{"compound": "zirconium gold zinc carbide Zr4AuZnC2", "space_group": "P-6m2", "method": "DFT-r2SCAN", "density of states at the Fermi level with spin-orbit coupling [per eV per atom]": 0.67}
{"compound": "palladium gold tin antimonide PdAu2Sn2Sb2", "space_group": "C2/m", "method": "DFT-r2SCAN", "second-order elastic constant C46 [GPa]": 13.1}
{"compound": "SnW3(PO4)6", "space_group": "P1", "method": "r2SCAN+U", "mean Bader basin volume V_Bader of Sn [Å3]": 9.4, "mean Bader basin volume V_Bader of W [Å3]": 10.1, "mean Bader basin volume V_Bader of P [Å3]": 2.7, "mean Bader basin volume V_Bader of O [Å3]": 16.2}
{"compound": "Na3Ba7Pd2", "space_group": "Cmmm", "method": "DFT-r2SCAN", "ΔHf [eV atom⁻¹]": -0.23}
{"compound": "cesium erbium copper selenide CsEr2Cu3Se5", "space_group": "Cmcm", "method": "DFT-HSE06", "remark": "4f levels left out", "calculated minimum direct energy gap [eV]": 2.23}
{"compound": "rhodium gallium arsenide Rh5Ga2As", "space_group": "Pbam", "method": "DFT-r2SCAN", "second-order elastic constant C11 [GPa]": 237, "second-order elastic constant C12 [GPa]": 146, "second-order elastic constant C13 [GPa]": 182, "second-order elastic constant C22 [GPa]": 290, "second-order elastic constant C23 [GPa]": 174, "second-order elastic constant C33 [GPa]": 340}
{"compound": "ScNi9Al2", "space_group": "P4/mmm", "method": "DFT-r2SCAN", "worst-axis ρ0λ [×10⁻¹⁶ Ω m²]": 21.6, "spin polarization of the current [%]": 10}
{"compound": "ScMg2Ag intermetallic", "space_group": "I4/mmm", "method": "DFT-r2SCAN", "ΔHf [eV atom⁻¹]": -0.16}
{"compound": "tantalum manganese boride TaMnB3", "space_group": "Cmcm", "method": "r2SCAN with spin–orbit coupling", "magnetocrystalline anisotropy constant [MJ/m³]": 1.09, "magnetocrystalline energy [meV per magnetic atom]": 0.30}
{"compound": "gallium iodide GaI2", "space_group": "C2/m", "method": "r2SCAN+rVV10 shifted to the HSE06 gap", "calculated E_onset − Eg [eV]": 0.18, "direct-transition absorption onset at α = 10 × 10⁴ cm⁻¹ [eV]": 3.08, "coefficient of direct absorption for 589 nm light [per μm]": 0.00, "η_max of an ideal 0.5 μm thick solar cell (direct transitions only) [%]": 11.3}
{"compound": "barium manganese tin oxide Ba2MnSnO6", "space_group": "Fm-3m", "method": "DFT-HSE06", "calculated minimum direct energy gap [eV]": 1.70, "calculated band gap including spin-orbit coupling [eV]": 1.59}
{"compound": "Ag2TcCl4F2", "space_group": "C2/m", "method": "r2SCAN+rVV10", "me* (14° from [101]) [m₀]": 4.1, "effective mass of electrons along the crystallographic b axis [m₀]": 10}
{"compound": "LaCu5Ga7 intermetallic", "space_group": "Imm2", "method": "DFT-r2SCAN", "La 5d electron count per atom (filled states)": 2.6, "centroid of the occupied La 5d PDOS (EF = 0) [eV]": -2.93, "La 4f electron count per atom (filled states)": 0.2, "centroid of the occupied La 4f PDOS (EF = 0) [eV]": -2.00, "Cu 3d electron count per atom (filled states)": 9.7, "centroid of the occupied Cu 3d PDOS (EF = 0) [eV]": -3.63}
{"compound": "Fe2Mo2O7(SeO3)2·H2O", "space_group": "C2/c", "method": "r2SCAN+U", "second-order elastic constant C44 [GPa]": 27.8, "second-order elastic constant C55 [GPa]": 40.4, "second-order elastic constant C66 [GPa]": 16.6, "second-order elastic constant C15 [GPa]": 1.5, "second-order elastic constant C25 [GPa]": 3.4, "second-order elastic constant C35 [GPa]": 14.5}
{"compound": "AgAu4 intermetallic", "space_group": "I4/m", "method": "DFT-r2SCAN", "imaginary part of the interband dielectric function at 0.5 eV": 80, "imaginary part of the interband dielectric function at 0.75 eV": 21, "imaginary part of the interband dielectric function at 1 eV": 8.0, "imaginary part of the interband dielectric function at 1.25 eV": 4.0, "imaginary part of the interband dielectric function at 1.5 eV": 2.4, "imaginary part of the interband dielectric function at 2 eV": 1.2}
{"compound": "Bi2Cu2ScO4S2", "space_group": "I4/mmm", "method": "r2SCAN+rVV10", "G-modulus [GPa]": 47.8, "Young's modulus [GPa]": 121, "transverse contraction ratio": 0.27, "crystallographic density Dx [g/cm^3]": 7.23, "bulk modulus [GPa]": 81.3, "Ranganathan–Ostoja-Starzewski anisotropy index": 0.91}
{"compound": "Li2TlCoO4", "space_group": "I-42m", "method": "r2SCAN+U", "E_above_hull [meV per atom]": 103, "crystallographic density Dx [g/cm^3]": 6.03, "DFT+SOC formation energy [eV atom⁻¹]": -1.415}
{"compound": "V2Ru5Ge", "space_group": "Pbam", "method": "DFT-r2SCAN", "reflectivity at 450 nm [%]": 67, "reflectivity at 550 nm [%]": 66, "reflectivity at 633 nm [%]": 65, "reflectivity at 650 nm [%]": 66}
{"compound": "manganese cobalt arsenide MnCoAs2", "space_group": "Pmc21", "method": "DFT-r2SCAN", "G-modulus [GPa]": 66.4, "Young's modulus [GPa]": 159, "transverse contraction ratio": 0.20, "crystallographic density Dx [g/cm^3]": 7.44, "bulk modulus [GPa]": 87.1, "Ranganathan–Ostoja-Starzewski anisotropy index": 0.33}
{"compound": "barium iridium fluoride BaIrF6", "space_group": "R-3m", "method": "r2SCAN shifted to the HSE06 gap", "ordinary index no at 589 nm (E ⊥ c)": 1.75, "index of refraction for c-polarized light (589 nm)": 1.77}
{"compound": "La2RuPt3Ga4 intermetallic", "space_group": "P-4m2", "method": "DFT-r2SCAN", "spectral extent of optical hyperbolicity [eV]": 0.00, "average interband contribution to Im(ε) in the 800–2500 nm range": 36}
{"compound": "nickel gallium germanide Ni2Ga2Ge", "space_group": "P-3m1", "method": "DFT-r2SCAN", "color coordinate L*": 78, "a* coordinate in CIELAB color space": 2, "CIELAB b*": 3, "CIELAB chroma": 4}
{"compound": "WRhPt intermetallic", "space_group": "Imm2", "method": "DFT-r2SCAN", "reflectivity at 450 nm [%]": 62, "reflectivity at 550 nm [%]": 60, "reflectivity at 633 nm [%]": 59, "reflectivity at 650 nm [%]": 59}
{"compound": "lithium neptunium chloride LiNpCl6", "space_group": "R-3", "method": "r2SCAN+rVV10", "n-type DOS effective mass [m₀]": 14, "effective density of states in the conduction band at 300 K [per cm³]": 1.3e+21, "ΔE to next CB (same spin) [eV]": 0.00, "energy offset to the CBM of the other spin channel [eV]": 0.75, "mh* [m₀]": 6.6, "density-of-states mass md* for holes [m₀]": 9.4}